- BPSG (Si28B6P4O75 model, Si:B:P = 14:3:2), reaction B-O + HF → B-F + H-O of one molecule with one B-O bond, attack on B with 3 O ligands, at one bond of length 1.37 Å selected for a low TS, leaving O attached to 1 B and 1 Si at 127° relative to the bond: r²SCAN+rVV10 (remark: the glass is a bond-switching model) zero-point contribution to the precursor-state energy (referenced to the gas-phase molecule and pristine glass) 0.07 eV, change in zero-point energy from the isolated gas molecule and empty glass to the transition state -0.02 eV, ZPE correction to the reaction energy (from the gas-phase molecule and pristine glass) 0.10 eV
- product complex of the gas-phase reaction Mo(N(CH3)2)4 + SiH3NHSiH3 → Mo(N(SiH3)2)(N(CH3)2)3 + HN(CH3)2, singlet; second reactant: a molecular model of an imide bridge; surface modeled: silicon nitride: PBE0-D3(BJ)//ωB97X-D3(BJ) (remark: not checked against measurements) enthalpy change from the free reactants at 298 K -23.1 kJ/mol